Computed values

compound, space group, system, method, remark, result
HfO2, Pca21, "W on Hf's site, net spin 0 μB at charge +2 and 1 μB at charge +1", HISS, this method missed its lab check, (+2/+1) charge transition level above the VBM 3.35 eV; (+2/+1) charge transition level below the CBM 3.62 eV
A-type lanthanum sesquioxide, -, "Co substituting for La, charge -2, spin 1, about C1 symmetry, nucleus: La with 7 O at 2.38 to 2.76 Å, 4.78 Å from the atom with the most spin", DD-PBE0 on HSE06 geometries, -, site spin magnetisation (Voronoi-cell integration) 0.002 electrons
hafnium zirconate (HfZrO4), Pc, "Si substituting for Hf complexed with an O interstitial, polar orthorhombic phase, Hf and Zr in alternate (001) planes, charge +1, spin 1/2, about C1 symmetry, nucleus: O with 1 O at 1.31 Å and 1 Si at 1.83 Å, part of the defect and with the most spin", r²SCAN on HSE06 geometries, this charge is never the stable one; in a test radical the isotropic part was over 25% off the all-electron value, "isotropic ¹⁷O HFCC -75.8 MHz; axial component of the ¹⁷O hyperfine tensor, (A∥ − A_iso)/2 -93.5 MHz"
tantalum at the [1-10] tilt Σ3 (112) symmetric coincidence-site-lattice grain boundary in BCC W, -, "substitutional at the most compressed W site, one solute per 0.74 nm²", r2SCAN meta-GGA, this method missed its lab check, energy of the segregated solute minus that of the solute on a substitutional site in bulk W 0.10 eV
W atom inserted into amorphous HfAl2O5, -, "charge q = +1, E_F − E_VBM = E_g/2, mean of the per-cell minimum-energy sites", HSE06 on r²SCAN geometries, not checked against measurements; a learned potential made the glass; the glass settled further in some cells, E_sol (ref. free W atom) -3.46 eV
amorphous InGaZnO4, -, "reaction Zn-O + NH3 → Zn-NH2 + H-O of one molecule with one Zn-O bond, at one 2.01 Å bond picked as typical, with the attacked Zn bonded to 4 O, and the leaving O to 2 Zn and 2 In at angles of 107°, 118° and 127° to the bond", rev-vdW-DF2 on r²SCAN+rVV10 geometries, not checked against measurements; a learned potential made the glass; other bonds change too; the search is unsure in glasses with a metal, ΔE(free molecule + empty glass → pre-reaction complex) 2.69 eV
KTaO3, Pm-3m, "cubic perovskite structure, in tension along [100], other stresses relaxed", DFT (PBEsol), the same calculation in r2SCAN missed its lab check; in r2SCAN an instability sets in before the peak, ideal tensile strength (first maximum of the true stress) 32.5 GPa
aqueous cleavage of the B-O bond of B(OH)F-OSi(OH)3 (a cluster model of borosilicate glass) by HO2⁻ (keeping its O-O bond), -, "plus 3 explicit H2O, etchant conc. 1 M, proceeding associatively", r²SCAN-D4/SMD//B3LYP-D4, this method missed its lab check, "ΔG of the reactant complex vs. separated reactants (25 °C) -29.7 kJ/mol; Gibbs free energy of the first transition state (B-O bond formation and H transfer) relative to the separated reactants at 25 °C -17.7 kJ/mol; Gibbs energy of the addition intermediate at 25 °C measured from the isolated reactants -75.5 kJ/mol; relative free energy of TS2 at 25 °C (B-O cleavage, separated reactants taken as zero) 2.3 kJ/mol; Gibbs free energy change from the separated reactants to the product complex at 25 °C -59.7 kJ/mol"
gas-phase conversion of PtCl2(CO)2 to Pt(PH2)Cl(CO)2 via protonolysis by PH3 with release of HCl, -, -, PBE0-D3(BJ)//ωB97X-D3(BJ), the same calculation in ωB97M-V missed its lab check on transition metals' reaction enthalpies, molar reaction enthalpy Δ_rH at T = 298 K -9.3 kJ/mol
grain boundary diffusion of Bi along the Σ5 (310)[001] symmetric tilt grain boundary in fcc Rh, -, -, RPBE, the same calculation in r2SCAN missed its lab check, "E_a along [001], with any defect formation energy included 2.00 eV; E_a along [1-30], with any defect formation energy included 2.10 eV"
"fluorinated anatase TiO2(101), with 5.2 terminal F and 5.2 bridging F per nm²", -, "recoil ejection of O from the surface, T = 0 K, cell area A = 1.16 nm², outward recoil ⊥ surface, O bound to 3 substrate Ti atoms, height −1.99 Å relative to the topmost atom", HSE06 on r²SCAN geometries, not checked against measurements, unrelaxed removal energy of neutral O (all atoms fixed) 8.23 eV
aluminium nitride (AlN), -, "Zr substituting for Al complexed with an Al monovacancy, charge -1, spin 1/2, about C1 symmetry, nucleus: Al with 4 N at 1.87 to 1.90 Å, 1.87 Å from the atom with the most spin", r²SCAN on HSE06 geometries, the isotropic part lacks core polarization, isotropic component of the aluminum-27 hyperfine interaction -29.5 MHz; axial part b of the aluminum-27 hyperfine interaction (A∥ = A_iso + 2b) 0.79 MHz
"In-Ga-Zn oxide (amorphous, 2:3:1 metal atomic ratio)", -, "Ga atom (bonded to 4 O; 2.55 Å from the defect) at interstitial H (charge -1; as a hydroxyl; nearest metals Zn at 2.3 Å, Ga at 2.5 Å, In at 2.7 Å, In at 3.0 Å and Ga at 3.1 Å)", r2SCAN meta-GGA, "not checked against measurements; a learned potential made the glass; it may ionize in a larger cell; metals trap two of the electrons, and in HSE06 such forms are almost never as stable as charge +1; includes a lasting rearrangement of the glass; without the cell's charged background, about 0.2 eV higher per unit of positive charge; with the core hole its sign may differ", "Ga 1s binding energy shift without final-state effects, relative to the Ga average in the defect-free film 0.14 eV; Ga 1s binding energy shift without final-state effects, relative to the same atom in the absence of the defect -0.09 eV"
breaking of the Si-O bond of Si(NH2)(OH)2-OSiH3 by a pair of HF in water (silicon oxynitride cluster model), -, "associative reaction path, 1 M etchant as a preformed complex, 3 added explicit waters", ωB97M-V/SMD//B3LYP-D4, this method missed its lab check, "ΔG of the reactant complex vs. separated reactants (25 °C) -7.3 kJ/mol; free energy of TS1 with respect to the isolated reactants at 25 °C (Si–F formation with 2 H transfers) 10.3 kJ/mol; Gibbs free energy of the first intermediate (adduct) relative to the separated reactants at 25 °C -41.6 kJ/mol; Gibbs free energy of TS2 (Si–F bond formation and 3 H transfers) relative to the separated reactants at 25 °C -0.6 kJ/mol; ΔG(IM2) relative to isolated reactants (adduct, T = 25 °C) -46.3 kJ/mol; free energy of the third transition state (3 hydrogen transfers) relative to the isolated reactants at 25 °C -20.8 kJ/mol"
a single Nb adatom on Fe(100), -, -, RPBE, functionals disagree on its spin, nearest-neighbor Fe distance at the saddle point of the minimum-barrier hop 2.20 Å; z_TS − z_top(clean) for the lowest-barrier hop 1.14 Å; net Bader charge at the saddle point of the lowest-energy hopping path 0.47 e; Hirshfeld spin moment (absolute value) of the diffusing adatom at the top of the lowest hopping barrier 1.10 μ_B
"Si0.5Ge0.5(100) slab with one Si-bound OH and one Ge-bound H per dimer, alternating between the two sides of the row", -, "surface Ge atom (bonded to H, Si and Ge, and to Mo of the adsorbate; 1.4 Å below the adsorbate-free surface's top heavy atom) beside reacted MoF6 (split into F5Mo (on Ge) and F (on Si)), surface coverage 0.82 nm⁻²", r²SCAN ΔSCF on r²SCAN+rVV10 geometries, "its lab check passed, but had no case like this; one random arrangement of the alloy; a 3p hole stands in for the 3d one; other products may be lower", initial-state contribution to the Ge 3d5/2 core-level shift relative to the substrate peak 0.11 eV
ZnSnO3 glass, -, "reaction Zn-O + HF → Zn-F + H-O of one molecule with one Zn-O bond, one typical site with d(Zn–O) = 2.09 Å, CN(attacked Zn) = 5 O, CN(leaving O) = 2 Sn + 1 Zn, angles at O = 97° and 122° to this bond", r²SCAN on r²SCAN+rVV10 geometries, the same calculation in r2SCAN+rVV10 missed its lab check on reaction energies; a learned potential made the glass; other bonds change too; the search is unsure in glasses with a metal; the molecule falls apart with no barrier; the attacked bond doesn't fully break; includes a lasting rearrangement of the glass, "energy of reaction from the separated gas molecule and glass, negative when energetically favored 0.47 eV"
gaseous AlH2F, -, name: fluorodihydridoaluminium, binary-encounter-Bethe (BEB) theory on Hartree-Fock orbitals with an ωB97M-V threshold, this method missed its lab check, peak total electron-impact ionisation cross-section 4.41 Å²
one Zr atom on a free-standing trigonal-prismatic (1H) MoSe2 monolayer missing one Se atom from its upper face, -, "relaxed adsorption geometry, approach from above, periodic sheet of 80 atoms", r²SCAN+rVV10, -, ε_HOMO relative to E_vac on the atom's side -5.15 eV; E_LUMO vs. vacuum level on the side with the atom -3.78 eV
SiH2* on Mo3Si(110) (Si-terminated) with 4.4 Cl per nm² pre-adsorbed, -, in-plane cell area 1.35 nm², optB88-vdW//rev-vdW-DF2, the same calculation in rev-vdW-DF2 missed its lab check on clean surfaces, ΔE_form (ref. SiH4(g) and H2(g)) -1.09 eV; ΔE_ads relative to the clean surface (positive = weaker adsorption) -0.23 eV
regular Si-O bond near the interface of SiO2 on Si0.75Ge0.25(001) strained to Si, -, "0.8 Å into the amorphous SiO2 from interface 1, total charge 0, reaction: Si-O + H2O → Si-OH + H-O", HISS, one path at one site in one model; the bonds that change differ from those named; not checked against measurements, energy of the reaction-path starting point relative to the neutral site and H2O at infinite separation -0.08 eV; energy at the top of the minimum-energy path relative to the unreacted neutral site and isolated H2O 2.10 eV; formation energy of the final state from the neutral site and gas-phase H2O 1.59 eV
amorphous ZrSiO4, -, "reaction Zr-O + NH3 → Zr-NH2 + H-O of one molecule with one Zr-O bond, at the bond with the lowest transition state found", PBE0-D3(BJ) on r²SCAN+rVV10 geometries, "barely checked against measurements; a learned potential made the glass; probably about 0.2 eV too low, to judge by coupled cluster on molecules; the search is unsure in glasses with a metal; the attacked bond doesn't fully break", ΔE‡ relative to the molecule's lowest minimum beside the bond 0.79 eV
trigonal Ni2Al3, P-3m1, "vacancy-mediated migration of Nb, at an Al lattice site with a paired Al vacancy, rich limits bounded by the pure elements or by spontaneously forming vacancies, no competing compounds included", PBEsol on r²SCAN geometries, the same calculation in r2SCAN missed its lab check; a structure wasn't relaxed in its final electronic state; an upper bound; diffusion in real samples may be far faster, "E_a for diffusion, equilibrium c_v, Ni-rich 2.51 eV; E_a for diffusion, equilibrium c_v, Al-rich 3.55 eV"
4H-carborundum, -, "antisite Si on the C sublattice complexed with vanadium substituting for Si, 4H polytype, charge +2, spin 1/2, on the hexagonal site of C and the hexagonal site of Si, about Cs symmetry, nucleus: Si with 4 C at 1.88 to 1.90 Å, 3.59 Å from the atom with the most spin, mean of 2 alike", PBEsol on HSE06 geometries, "rough, as it's sensitive to the k-mesh; the isotropic part lacks core polarization", ²⁹Si isotropic hf coupling (A_xx + A_yy + A_zz)/3 -10.7 MHz; ²⁹Si anisotropic HFCC A_aniso (A∥ = A_iso + 2A_aniso) -0.84 MHz
gaseous Mo(allyl)3, -, name: tris(allyl)molybdenum, G0W0@ωB97X-D3(BJ)//ωB97X-D3(BJ), not checked against measurements, "IE of occupied level 13, numbered from the top with degenerate levels merged 13.3 eV; IE of occupied level 14, numbered from the top with degenerate levels merged 13.4 eV; IE of occupied level 15, numbered from the top with degenerate levels merged 14.0 eV; IE of occupied level 16, numbered from the top with degenerate levels merged 14.4 eV; IE of occupied level 17, numbered from the top with degenerate levels merged 14.7 eV; IE of occupied level 18, numbered from the top with degenerate levels merged 15.6 eV"
h-BN, P63/mmc, "Be on B's site next to a vacancy of N, at the measured lattice, charge -2, atom: B with 2 N at 1.51 to 1.58 Å, 1 B at 1.92 Å and 1 Be at 2.10 Å, 1.2 Å from the defect", HSE06 ΔSCF on r²SCAN geometries, "such values missed their lab check, which had only other elements", B 1s XPS chemical shift relative to the defect-free host -3.50 eV
cubic cobalt disilicide (CoSi2), Fm-3m, "fluorite phase, (111)[11-2] shear deformation with the remaining strain components free to relax", r2SCAN meta-GGA, -, shear stress based on instantaneous area at a shear strain γ of 1.4% 0.89 GPa; shear stress based on instantaneous area at a shear strain γ of 3.5% 2.35 GPa; shear stress based on instantaneous area at a shear strain γ of 7% 5.08 GPa; shear stress based on instantaneous area at a shear strain γ of 10.5% 8.13 GPa; shear stress based on instantaneous area at a shear strain γ of 14% 11.3 GPa; shear stress based on instantaneous area at a shear strain γ of 17.5% 14.6 GPa
In2O3 in the amorphous phase, -, "O atom (bonded to 4 In; 3.07 Å from the defect) at an O vacancy (charge 0; the missing O was bonded to 4 In; nearest metals In at 1.7 Å, In at 2.0 Å, In at 2.3 Å, In at 2.7 Å and In at 3.4 Å)", HSE06 on r²SCAN geometries, such values missed their lab check; a learned potential made the glass, ¹⁷O quadrupolar coupling constant C_Q 2.78 MHz
β-Si3N4(0001) with NH2 and NH coverages of 6.0 and 6.0 nm⁻², -, "band of the free N-H stretch of hydrogen-bonded NH2 bonded to Hf and Si (the higher in wavenumber of 2 such; one mode per cell) at the reacting site after the step N-HfCl(NH2)2* + NH3 → N-Hf(NH2)3* + HCl (earlier: HfCl4 binds at N-H and loses Cl as HCl, then NH3 replaces the grafted group's Cl with NH2, releasing HCl (twice)), in-plane cell area of 1.5 nm²", rev-vdW-DF2, not checked against measurements; the product may have lower forms, "integrated IR absorption intensity per cell, polarised along the surface normal 2.7 km/mol"
a regular Si-O bond near the interface of HfO2 on Si(001), -, "0.1 Å into the Si from interface 2, the lower (001) face of Si against HfO2, total charge 0, reaction: Si-O + H2 → Si-H + H-O", RPBE, one path at one site in one model; the products have a lower arrangement; not checked against measurements, formation energy of the final state from the neutral site and gas-phase H2 2.24 eV
"In-Ga-Zn oxide (amorphous, 3:1:2 metal atomic ratio)", -, "O atom (bonded to 1 In, 2 Ga and 2 Zn; to 1 In, 2 Ga and 1 Zn without the defect; 3.44 Å from the defect) at an O vacancy with one H 3.3 Å away (charge -1; as H on metal; the missing O was bonded to 3 In and 1 Zn; the metals nearest to the vacant site are In at 1.7 Å, In at 2.1 Å, In at 2.5 Å, In at 2.7 Å and Zn at 3.7 Å)", HSE06 on r²SCAN geometries, "such values missed their lab check; a learned potential made the glass; it may ionize in a larger cell; metals trap two of the electrons, and in HSE06 such forms are almost never as stable as charge +1", ¹⁷O quadrupolar coupling constant C_Q 3.35 MHz
GeSe glass, -, "one H2 molecule, lowest-energy solute site in one amorphous cell, centred 2.78 Å from the nearest atom of the solute-free host, minimum solute–host separation r(H–Se) = 2.73 Å", rev-vdW-DF2 on r²SCAN+rVV10 geometries, not checked against measurements; a learned potential made the glass, "solution energy E_sol (gas-phase reference, negative = bound) 0.04 eV"